Within r²SCAN+rVV10, a hydrogen dopant on a tellurium site (H_Te) in 2H-MoTe2 (space group P63/mmc) is found to have a Bader charge on H for defect charge state q = +1 of -0.47 e and a Bader charge on H for defect charge state q = 0 of -0.43 e.
Within r²SCAN+rVV10, a free-standing (110) slab of monoclinic (P21/c) HfO2 with 16 cation layers (zero adsorbate coverage) (remark: the same calculation in HSE06 missed its lab check; the k-mesh can miss a band edge) is found to have a bulk-referenced ionization potential (average of the two surfaces) of 6.21 eV.
Within transition-state theory on rev-vdW-DF2//r²SCAN+rVV10, the reaction [C4H9S]* + Hf(NMe2)4 → NMe2* + [C4H9S]Hf(NMe2)3 (Hf(NMe2)4 = tetrakis(dimethylamido)hafnium) at a full inhibitor layer of butanethiol (bound by BuSH → C4H9S* + ½ H2; 5.6 per nm²), less one molecule per cell, on TiN(100) (clean surface) (1.78 nm² supercell, gas pressure 10 Pa) (remark: not checked against measurements; from a constrained structure, not a true saddle; its electronic state is in doubt; the final products' energy is unknown; the reference layer relaxed to a lower form; with estimated vibrations) is found to have a common logarithm of the net per-site reaction rate in s⁻¹ at 150 °C, competition from other reactions ignored of -44.4, a common logarithm of the net per-site reaction rate in s⁻¹ at 250 °C, competition from other reactions ignored of -37.3 and a common logarithm of the net per-site reaction rate in s⁻¹ at 350 °C, competition from other reactions ignored of -32.5.
Within rev-vdW-DF2, the reaction 3 IrCp(CO)2(g) + 5/3 Si3H8(g) → Ir3Si5(s) + 3 CpH(g) + 6 CO(g) + 31/6 H2(g) (remark: this method missed its lab check, putting depositions too far uphill) is found to have a ΔE_elec of reaction of -2.56 eV, a reaction free energy at 200 °C with each gas at 1 bar of -8.27 eV, a reaction free energy at 300 °C with each gas at 1 bar of -9.36 eV and a reaction free energy at 400 °C with each gas at 1 bar of -10.45 eV.
Within vdW-DF2, imidazole adsorbed on Mo(110), with half a layer of O in threefold hollows (2×1) (coverage 0.89 per nm², reacted: split into C3H3N2 (on Mo) and H (on Mo), 1 C-H bond opened) (remark: not checked against measurements; other products may be lower) is found to have a ΔE_ads, reactive, from the gas phase (exothermic < 0) of -1.12 eV.
Within PBEsol on HSE06 geometries, Y on Al's site in α-Al2O3 (space group R-3c) (charge +1, spin 1/2, about C1 symmetry, nucleus: Al with 5 O at 1.79 to 2.00 Å, 2.34 Å from the atom with the most spin) (remark: the isotropic part lacks core polarization) is found to have a ²⁷Al isotropic hyperfine coupling constant of -9.05 MHz and a ²⁷Al anisotropic hyperfine constant b (A∥ = a + 2b) of 0.55 MHz.
An In atom (with a share of the trapped electrons; neighbours O at 2.10, 2.13, 2.15 and 2.20 Å; nearest metal Ga at 2.97 Å; 3.29 Å from the defect) at interstitial H (charge -1; as a hydroxyl; nearest metals Zn at 2.4 Å, Ga at 2.4 Å, Zn at 2.7 Å, In at 3.1 Å and In at 3.3 Å) in amorphous InGaZnO4 (a-InGaZnO4) was studied in LAK on r²SCAN geometries (remark: such values missed their lab check, which had only other elements; a learned potential made the glass; metals trap two of the electrons, and in HSE06 such forms are almost never as stable as charge +1; includes a lasting rearrangement of the glass), where its quadrupole coupling constant C_Q of ¹¹⁵In equals 240 MHz and its EFG asymmetry parameter η equals 0.25.
Within rev-vdW-DF2 with spin-orbit coupling, a 5-layer stack of MoS2 in AbA CaC AbA BcB CbC stacking (bottom-up stacking notation, uppercase anions) (remark: not checked against measurements) is found to have a CBM at 0.56 of Γ→K vs. vacuum (top surface) of -4.672 eV, a CBM weight on layer 1 from the bottom of 14 %, a CBM weight on layer 2 from the bottom of 43 %, a CBM weight on layer 3 from the bottom of 30 %, a CBM weight on layer 4 from the bottom of 11 % and a CBM weight on layer 5 from the bottom of 3 %.
Within PBE0-D3(BJ), the gas-phase reaction HfEt4 + H2S → HfEt3(SH) + C2H6 (remark: not checked against measurements) is found to have a ΔH_rxn at 298 K of -152.5 kJ/mol and a reaction entropy ΔSr (298 K, 1 bar) of -2 J/(mol K).
Within RPBE on rescaled rev-vdW-DF2 geometries, Hf in place of one Co atom 3.0 Å below the Co/Si-terminated CoSi(100) surface (remark: the same calculation in rev-vdW-DF2 missed its lab check on pure metals; the clean slab may be magnetic) is found to have a substitution energy of Hf for Co relative to solid Hf and ferromagnetic bulk Co of 1.62 eV.
Within r²SCAN+rVV10, polar o-ZrO2 with 3.12% of the cations replaced by Ca and 1.56% of the O sites left vacant as compensation (biaxially strained (-2%) (001) film, single Zr31CaO63 SQS, coherent polarization reversal by exchange of the polar and nonpolar spacer layers) is found to have a mean anion displacement relative to the cations of 0.565 Å and an effective anion charge averaged over the switching path of -2.05 e.
Within r²SCAN-D4//ωB97X-D3(BJ), the gas-phase dissociative ionization e⁻ + CCl3O → COCl2 + Cl⁺ + 2 e⁻ (parent molecule: trichloromethoxy radical) (remark: not checked against measurements) is found to have a minimum energy thermochemically required for the reaction at 0 K of 12.56 eV.
the reaction NbF5* + SiCl3* → NbF4* + SiCl3F* on Si-terminated NbSi2(10-12) was studied in optB88-vdW//rev-vdW-DF2 (remark: the same calculation in rev-vdW-DF2 missed its lab check; further bonds break past the saddle), where its Ea relative to separately adsorbed reactants equals 0.43 eV.
the gas-phase transition state leading from RhH(CO)3 and HI to the oxidative-addition product RhH2I(CO)3 (singlet reaction channel) was studied in ωB97X-D3(BJ), where its absolute value of the imaginary frequency equals 138 1/cm and its Hirshfeld charge of the first reactant fragment equals 0.02 e.
cleavage of bromine from surface-bound Al(CH3)2BrCl, with Al(CH3)2Cl and Br both staying adsorbed, on Al3Ta(110) terminated by aluminum was studied in harmonic transition-state theory on rev-vdW-DF2 (remark: this method missed its lab check on barriers), where its log10 k_fwd (s⁻¹) at 200 °C equals 6.9, its log10 k_fwd (s⁻¹) at 300 °C equals 7.9, its log10 k_fwd (s⁻¹) at 400 °C equals 8.7 and its log₁₀(k_−1/s⁻¹), reverse step, per site with θ = 1 for each reacting adsorbate, T = 300 °C equals 5.8.
Within ωB97M-V//ωB97X-D3(BJ), the gas-phase dissociative ionization e⁻ + AlHEt → AlH + C2H5⁺ + 2 e⁻ (remark: not checked against measurements) is found to have a minimum energy thermochemically required for the reaction at 0 K of 9.58 eV.
Within rev-vdW-DF2, subsurface interstitial C under the Ru(10-10) surface (1.4 C atoms/nm², most stable site 2.15 to 4.3 Å deep) is found to have a perpendicular height of carbon measured from the outermost atoms of the clean surface of -3.77 Å, a C–Ru nearest-neighbour distance of 1.99 Å and a net charge on carbon (Bader partitioning) of -0.78 e.
Within ωB97M-V//ωB97X-D3(BJ), gaseous WH2F2 (name: difluorodihydridotungsten) (remark: a ground state's spin is unsure) is found to have a weight of W-centered 5d orbitals in the relaxed anion's excess-electron orbital of 78 %, a weight of F-centered 2p orbitals in the relaxed anion's excess-electron orbital of 9 %, a weight of H-centered 1s orbitals in the relaxed anion's excess-electron orbital of 7 %, a weight of the relaxed anion's excess-electron orbital outside the span of the occupied free-atom shells of 4 % and a root-mean-square radius of the excess electron's orbital at the optimized anion geometry of 1.4 Å.
Within ωB97M-V//r²SCAN+rVV10, acetone adsorbed on α-cristobalite SiO2(101) with 4.9 single silanols per nm² (undissociated, 0.61 molecules/nm²) (remark: the same calculation in r2SCAN+rVV10 missed its lab check) is found to have an adsorption energy (negative if bound) of -0.83 eV.
Within r²SCAN on HSE06 geometries, silicon on the nitrogen site (Si_N) in β-Si3N4 (charge +2, spin 1/2, on the N site with 3 Si at a mean 1.73 Å, about C1 symmetry, nucleus: Si with 3 N at 1.70 to 1.72 Å and 1 Si at 2.22 Å, 2.22 Å from the atom with the most spin) is found to have a net unpaired spin inside the atomic Voronoi polyhedron of 0.030 electrons.
the gas-phase reaction SnH2(C2H4) → SnH2 + C2H4 was studied in ωB97M-V//PBE0-D3(BJ) (remark: not checked against measurements), where its bond dissociation enthalpy at 298 K equals 51.0 kJ/mol, its ΔG (298 K, 1 bar) equals 11 kJ/mol, its ΔG (500 K, 1 bar) equals -16 kJ/mol and its ΔG (700 K, 1 bar) equals -42 kJ/mol.
Within ωB97M-V//ωB97X-D3(BJ), the gas-phase Br-loss channel [VBr4]⁺ → [VBr3]⁺ + Br (remark: not checked against measurements; unsure, as CCSD(T) disagrees; the double hybrid and the other functionals disagree) is found to have a D(0 K) of 2.24 eV.
the reaction Ir(Cp)* + O* → Ir(cyclo[CCHCHCHCH])* + OH* on Ir(111) was studied in harmonic transition-state theory on rev-vdW-DF2 (remark: this method missed its lab check on barriers), where its log10(kf/s⁻¹) at 200 °C, per site at unit coverages equals -6.2, its log10(kf/s⁻¹) at 300 °C, per site at unit coverages equals -3.0, its log10(kf/s⁻¹) at 400 °C, per site at unit coverages equals -0.7 and its log₁₀(k_−1/s⁻¹), reverse step, per site with θ = 1 for each reacting adsorbate, T = 300 °C equals 5.8.
Within HSE06 on r²SCAN+rVV10 geometries, a two-dimensional SnTe monolayer with the SnS-type lattice (strained by -2% along zigzag and clamped along armchair, atoms relaxed from a polar structure) (remark: not checked against measurements) is found to have a valence band maximum relative to the vacuum above (at 0.80 of the way from Γ to X) of -4.077 eV and a CBM at 0.83 of Γ→Y vs. vacuum (top surface) of -3.285 eV.